{"formula": "Nb4Ru5Ir", "sg": "P-1", "xc": "r²SCAN", "states at Fermi level with spin-orbit coupling [per eV per atom]": 0.58, "cohesive energy with spin-orbit coupling [eV/atom]": 6.53}
{"formula": "Ni5AsTe2", "sg": "I4/mmm", "xc": "r²SCAN+rVV10", "elastic constant (C11) [GPa]": 118, "elastic constant (C12) [GPa]": -20.2, "elastic constant (C13) [GPa]": 33.6, "elastic constant (C33) [GPa]": 62.1, "elastic constant (C44) [GPa]": 33.1, "elastic constant (C66) [GPa]": 11.5}
{"formula": "Bi2O2Se", "sg": "I4/mmm", "xc": "r²SCAN", "quadrupole coupling size (O) [MHz]": 0.045, "highest NQR line (O) [MHz]": 0.014, "field gradient Vzz (Se) [×10²¹ V/m²]": 0.101, "field gradient's asymmetry (Se)": 0.00}
{"formula": "ZrRuPtIn", "sg": "I-4m2", "xc": "r²SCAN", "interband ε2 (0.5 eV)": 12, "interband ε2 (0.75 eV)": 13, "interband ε2 (1 eV)": 14, "interband ε2 (1.25 eV)": 15, "interband ε2 (1.5 eV)": 17, "interband ε2 (2 eV)": 26}
{"formula": "HoMoO4Cl", "sg": "C2/m", "xc": "r²SCAN", "remark": "4f levels left out", "energy above hull [meV/atom]": 0.0, "density [g/cm³]": 5.03}
{"formula": "C4H10CaN2O5", "sg": "P-1", "xc": "r²SCAN+rVV10", "distance to the next valence band [eV]": 0.02}
{"formula": "CsTl3Se2", "sg": "C2/m", "xc": "r²SCAN+rVV10", "calculated least direct gap with spin-orbit coupling [eV]": 1.30}
{"formula": "MgHf2Pd3", "sg": "P4/mmm", "xc": "r²SCAN", "resistivity times mean free path along worst axis [×10⁻¹⁶ Ω m²]": 17.1}